Calculated properties

[r2SCAN+rVV10] rhombohedral boron monosulfide: elastic constant (C11) = 316 GPa, elastic constant (C12) = 39.8 GPa, elastic constant (C13) = 7.3 GPa, elastic constant (C33) = 37.7 GPa, elastic constant (C44) = 12.7 GPa, elastic constant (C14) = -0.6 GPa
[r2SCAN+rVV10] CsCrPuS3 (space group Cmcm): volume = 27.6 Å³/atom
[r2SCAN shifted to the HSE06 gap] sodium hexachloropalladate (space group P2₁/c): refractive index at long wavelengths = 2.11, electronic permittivity = 4.45, refractive index at 589 nm = 2.33, birefringence at long wavelengths = 0.021, birefringence at 589 nm = 0.035, Abbe number = 4.8
[r2SCAN+rVV10] K₃AgPu₂S₆ (space group C2/m): energy above hull = 32 meV/atom, cohesive energy = 4.18 eV/atom, density = 4.95 g/cm³, formation energy with spin-orbit coupling = -1.548 eV/atom